{"compound": "Au2SiO3", "space_group": "P21/m", "method": "r²SCAN+D3(BJ)", "mean electron effective mass [m_e]": 1.20}
{"compound": "Pb4Sr2O4BrCl3", "space_group": "P1", "system": "-2% isotropic strain within the (001) plane", "method": "r²SCAN+rVV10", "mean electron effective mass [m_e]": 0.58}
{"compound": "hafnium titanate", "space_group": "P4/nmm", "system": "cell parameters taken from HfZrO4", "method": "HLE17", "mean electron effective mass [m_e]": 2.10}
{"compound": "HfSn2SiO6", "space_group": "R3", "method": "TM", "mean electron effective mass [m_e]": 0.96}
{"compound": "Nb2MgS4", "space_group": "Pnnm", "method": "SOGGA", "remark": "doubtful", "mean electron effective mass [m_e]": 0.52}
{"compound": "InAl3P3Sb", "space_group": "Pmm2", "method": "LDA", "mean electron effective mass [m_e]": 0.30}
{"compound": "cesium hexafluorobromate(V)", "space_group": "R-3m", "system": "+3% [0001] uniaxial strain, lateral dimensions fixed", "method": "r²SCAN", "remark": "doubtful", "mean electron effective mass [m_e]": 1.95}
{"compound": "MoRb2OCl5", "space_group": "I4mm", "system": "-1% isotropic strain within the (110) plane", "method": "r²SCAN", "remark": "doubtful", "mean electron effective mass [m_e]": 2.04}